Simulation summary

With r²SCAN, we obtain for CrMoSi4C6 (space group P3m1) a density ρ of 4.203 g/cc, an avg. NN distance rNN of 1.901 Å, a cell length a of 3.098 Å, a unit-cell parameter c of 15.79 Å and a mean bond length between the Cr site and its 4 nearest neighbours of 1.949 Å.
With r²SCAN, we obtain for Mn₅SbAs₄ (space group Immm, #71) a density ρ of 6.157 g/cc, an avg. NN distance rNN of 2.613 Å, a cell length a of 3.737 Å, a lattice parameter b of 5.329 Å, a unit-cell parameter c of 18.86 Å and a mean bond length between the Mn site and its 6 nearest neighbours of 2.660 Å.